| Crystal | Symmetry | Functional | Remark | Formation energy from the elements [eV per atom] | experiment |
|---|---|---|---|---|---|
| Ba2BeAs2 | Cmc21 | GGA-PBEsol | - | -0.85 | - |
| LaTi2NiPd | I4mm | GGA-PBEsol | - | -0.34 | - |
| Mg2TeO5 | Cmcm | HSE06 | - | -1.94 | - |
| Pt3Ni2Cu | P4/mmm | PET-OMat-S (machine-learned potential) | - | -0.11 | - |
| BaYSb | P4/nmm | HSE06 | doubtful: it includes the strain energy of another functional's geometry | -0.94 | - |
| SrLaRu2Ge2 | P4mm | AM05 | - | -0.55 | - |
| Na2PbHgCl6 | R3 | PET-MAD-S 1.6 (machine-learned potential) | - | -1.47 | - |
| SrMg2Ag3 | P6/mmm | WC | doubtful: it includes the strain energy of another functional's geometry | -0.22 | - |
| Lu2Sc2S4BrCl3 | Fmm2 | rVV10 | - | -2.20 | - |
| Au2ZnSiS4 | I-42m | GGA-PBEsol | - | -0.34 | - |
| Al4GaN3O3 | Pmm2 | MS0 | - | -2.06 | - |
| BaSrCd2Zn2 | P-3m1 | r²SCAN | - | -0.28 | - |
| NbV2SiC4 | P3m1 | TM | doubtful: it includes the strain energy of another functional's geometry | 0.08 | - |
| NbTiGe2 | P2/m | r2SCAN+SOC | - | -0.37 | - |
| AlN | P42/mnm | MACE-MPA-0 (machine-learned potential) | - | -1.42 | AlN (wurtzite, P63mc): formation enthalpy = -318.4 kJ/mol (300 K) |
| BiSbSe3 | Pmn21 | LDA | doubtful: it includes the strain energy of another functional's geometry | -0.24 | - |